Computed values

| crystal | symmetry | case | theory | remark | effective activation energy at 300 °C of diffusion by the Ir vacancy, formation plus migration (along a) [eV] | effective activation energy at 300 °C of diffusion by the Si vacancy, formation plus migration (along a) [eV] | effective activation energy at 300 °C of diffusion by the Ir antisite-vacancy pair, formation plus migration (along a) [eV] | effective activation energy at 300 °C of diffusion by the Si antisite-vacancy pair, formation plus migration (along a) [eV] | effective activation energy at 300 °C of diffusion by the divacancy, formation plus migration (along a) [eV] | effective activation energy at 300 °C of diffusion by the Ir interstitial, formation plus migration (along a) [eV] |
|---|---|---|---|---|---|---|---|---|---|---|
| Ir1 Si1 | Pnma | 0.2 at.% excess Ir | PBEsol + dilute-defect thermodynamics | the same calculation in r2SCAN missed its lab check on diffusion in compounds; the perfect crystal would probably distort at 0 K; a lower path may exist; the crystal distorts easily, so it may depend on the cell; may not be converged with the cell's size | 5.58 | 2.69 | 2.27 | 10.84 | 5.17 | 3.08 |